near-interfacial V_O defect containing 2 added F atoms, a-SiO₂ on a-InGaZnO₄, 2.2 Å into the amorphous InGaZnO4 from interface 2 by HSE06 hybrid DFT (remark: one site in one model; the defect moves or rebonds away from this site; an unsure charge correction; a lower structure may be missing; not checked against measurements) => binding energy (positive if bound) relative to 2 separate atoms of interstitial F 5.1 Å into the amorphous InGaZnO4 (Fermi level at the VBM of amorphous InGaZnO4) 2.21 eV, binding energy (positive if bound) relative to 2 separate atoms of interstitial F 5.1 Å into the amorphous InGaZnO4 (Fermi level at mid-gap of amorphous InGaZnO4) 2.21 eV